With r2SCAN, we obtain for tetragonal Pd7SnP2Te2 [I4/mmm] a density of states N(E) averaged over approximately EF ± 0.4 eV of 0.377 states/eV per atom.